First-principles data

Q: What does r2SCAN-L give for a (0 1 0) slab of SrAu2SnS4 (space group I222, orthorhombic) (thickness t = 19.0 Å)?
A: The theoretical energy band gap is 1.4 eV.

Q: What does r²SCAN give for La6In2GaGe (space group F222)?
A: The volume is 30 A^3/atom.

Q: What does r2SCAN+rVV10 give for a neutral vacant Pt site in FePtCu (space group Imm2, orthorhombic) (relative to the pure elements, supercell of 27 atoms) (remark: doubtful: it includes the strain energy of another functional's geometry)?
A: The E_f is 2.5 eV.

Q: What does MS1 give for a (1 0 0) slab of PbTe2 (space group I4/mcm, tetragonal) (thickness t = 10.3 Å)?
A: The density of states N(E) averaged over approximately E_F ± 0.2 eV is 0.093 states/eV per atom.

Task: estimate the r²SCAN result for Ba2SrCaTe4 (space group P2/m, monoclinic).
Answer: lattice constant a 8.333 Å, length of lattice vector b 4.812 Å, cell length c 8.347 Å, ρ_calc 4.801 g/cm^3, average nearest-neighbour interatomic distance 3.349 Å and conventional unit cell angle β 109.4 degrees

Task: estimate the rev-vdW-DF2 result for Ca replacing Sc in K2ScRuO6 (space group Fm-3m, cubic) (1/4 substitution) (remark: doubtful: it includes the strain energy of another functional's geometry).
Answer: energy of substitution 3.4 eV

Q: What does PBEsol give for a (0 0 1) slab of perovskite BiRhO3 (thickness t = 8.0 Å)?
A: The CBM depth below vacuum is 4.0 eV.

Task: estimate the r2SCAN+rVV10 result for Mg3RuPd2Sn3 (space group P-62m, hexagonal).
Answer: density of states N(E) averaged over approximately E_F ± 0.4 eV 0.401 states/eV per atom

Task: estimate the HISS result for Nb6AlGa (space group Pm-3, cubic).
Answer: density of states N(E) averaged over approximately E_F ± 0.4 eV 0.903 states/eV per atom and alloy formation enthalpy from the Pm-3n parent compounds Nb3Al and Nb3Ga -6.048 meV per atom

Task: estimate the HSE06 result for a (10-11) slab of SrMg2As2 (space group P-3m1, trigonal) (thickness t = 10.1 Å).
Answer: CBM depth below vacuum 2.1 eV

Task: estimate the r²SCAN result for a (110) film of MgC2 (about 14 Å thick).
Answer: IP 6.6 eV

Q: What does PET-OMat-S (machine-learned potential) give for Ti5Al (space group Cmmm, orthorhombic)?
A: The volume is 17 A^3/atom.

Task: estimate the r²SCAN result for neutral interstitial O in Ba2TiRuO6 (space group I4/mmm, tetragonal) (cell size N_atoms = 30).
Answer: displacement d_max of the most displaced host atom 0.479 Å

Q: What does PBEsol give for Sb replacing Cr (site 2 of 2) in Cr2MoVO6 (space group R3, rhombohedral) (1/8 substitution)?
A: The density of states N(E) averaged over approximately E_F ± 0.4 eV is 0.359 states/eV per atom, the spin polarisation in the vicinity of the Fermi level is -59.61 %, the net spin magnetisation per cell is 1.004 Bohr magnetons and the maximum site-projected spin moment is 1.997 Bohr magnetons.

Q: What does HSE06 give for Zr replacing Ta in Li2TaNbO6 (space group R3, rhombohedral) (1/4 substitution)?
A: The theoretical maximum gap around the Fermi energy is 4.627 eV, the theoretical E_LUMO − E_HOMO is 0.000 eV, the net spin magnetisation per cell is 1 Bohr magnetons and the maximum site-projected spin moment is 0.126 Bohr magnetons.

Q: What does HSE06 give for a neutral vacant F site in Rb2OsO2F4 (space group C2/m, monoclinic) (relative to the pure elements, supercell of 36 atoms) (remark: doubtful: it includes the strain energy of another functional's geometry)?
A: The E_f is 3.8 eV.